Calculated properties

Q: What does r²SCAN give for Sc6Ag2CO (Fm-3m)?
A: The electric field gradient (EFG) Vzz at scandium nuclei is -5.74 ×10²¹ V/m², the EFG asymmetry (Sc) is 0.00, the Sc NQCC (absolute value) is 30.5 MHz, the highest NQR transition frequency for Sc is 6.54 MHz, the electric field gradient (EFG) Vzz at silver nuclei is 0.00 ×10²¹ V/m² and the electric field gradient (EFG) Vzz at carbon nuclei is 0.00 ×10²¹ V/m².